compound; system; theory; remark; result
Al/Ru-terminated RuAl(110) with one Al atom 4.2 Å below the surface replaced by N; N shifts off the site during geometry optimization; rev-vdW-DF2; -; "z(N) − z(top atoms of clean surface) -4.22 Å; off-center displacement of N 1.32 Å; d_min(N–Al) 1.97 Å; d_min(N–Ru) 2.00 Å; AIM atomic charge q_N -1.16 e; maximum host-atom displacement Δr_max 0.30 Å"
atomic N on the Si-terminated C54-TiSi2(111) surface; axes a < b < c, the most weakly bound atom of an adsorbed layer of 4.4 N atoms/nm² (3 per cell), with the others left on the surface, most stable site; rev-vdW-DF2; the clean surface is partly reconstructed; "z(N) − z(top atoms of clean surface) -0.02 Å; d_min(N–Si) 1.75 Å; d_min(N–Ti) 2.13 Å; distance d_N–N to the nearest neighbouring N of the overlayer 4.78 Å; AIM atomic charge q_N -2.03 e"
N substituting for one Rh atom in the first layer of the Rh(111) surface; N shifts off the site during geometry optimization; rev-vdW-DF2; metastable, as the impurity lies lower away from the site; "z(N) − z(top atoms of clean surface) 1.13 Å; off-center displacement of N 2.20 Å; d_min(N–Rh) 1.80 Å; AIM atomic charge q_N -0.57 e; maximum host-atom displacement Δr_max 0.10 Å"
subsurface interstitial N under the stepped Ir(211) surface; 1.4 N atoms/nm², most stable site up to 2.15 Å deep; rev-vdW-DF2; -; "z(N) − z(top atoms of clean surface) -0.84 Å; d_min(N–Ir) 1.86 Å; AIM atomic charge q_N -0.75 e"
atomic N on the stepped Mo(321) surface; 1.8 N atoms/nm², most stable site; rev-vdW-DF2; -; "z(N) − z(top atoms of clean surface) 0.02 Å; d_min(N–Mo) 2.04 Å; AIM atomic charge q_N -1.24 e"
Ni/Si-terminated NiSi(111) with one Ni atom 0.3 Å below the surface replaced by N; c > a > b cell setting, N does not stay on the site when relaxed; rev-vdW-DF2; -; "z(N) − z(top atoms of clean surface) 0.23 Å; off-center displacement of N 1.39 Å; d_min(N–Si) 1.80 Å; AIM atomic charge q_N -2.13 e; maximum host-atom displacement Δr_max 0.84 Å"
interstitial N in the subsurface of Si-terminated NiSi₂(111); N coverage of 2.0 atoms/nm², most favorable site 2.58 to 5.16 Å beneath the surface; rev-vdW-DF2; a whole plane shifted sideways, so it may depend on the slab's size; "z(N) − z(top atoms of clean surface) -4.92 Å; d_min(N–Si) 1.69 Å; d_min(N–Ni) 1.85 Å; AIM atomic charge q_N -1.89 e"